Calculated properties

When an O atom (neighbours Ga at 1.86 Å (which has 4 O), Zn at 1.97 Å (4 O), In at 2.10 Å (4 O); 3.23 Å from the defect) at an O vacancy (charge +1; the missing O was bonded to 2 In and 1 Ga; nearest metals In at 2.1 Å, In at 2.2 Å, Ga at 3.0 Å, In at 3.2 Å and Ga at 3.5 Å) in InGaZnO₄ (amorphous) is calculated with r²SCAN (remark: not checked against measurements; a learned potential made the glass; it may ionize in a larger cell; this form is never the stable one in HSE06), the ¹⁷O a_iso is -41.3 MHz, the smallest-magnitude principal component of the oxygen-17 hyperfine interaction is -31.6 MHz, the principal value of A(¹⁷O) with the second-largest magnitude is -31.8 MHz and the largest-magnitude principal value of the ¹⁷O hyperfine tensor is -60.4 MHz.